low-temperature orthorhombic La2CuO4 by vdW-DF -> density of electronic states g(E) within roughly 0.4 eV on either side of the Fermi level 0.158 states/eV per atom
IrRhNi4Al6 (space group I4mm) by DFT (PBEsol) -> bulk elastic modulus 189 GPa
η-AuSn4 (space group Ccce), +2.25% shear strain between [100] and [010] by DFT (PBEsol) (remark: doubtful) -> strain energy per atom 0.004 meV atom⁻¹
YSc2GaC (space group P4/mmm) by HSE06 hybrid DFT -> single-crystal elastic constant C33 231.2 GPa, single-crystal elastic constant C44 74.98 GPa, Poisson's ratio (Voigt–Reuss–Hill average) 0.163, vL (polycrystal) 6.963 km/s, aggregate shear-wave velocity VS 4.418 km/s, θD from the mean sound velocity 537.6 K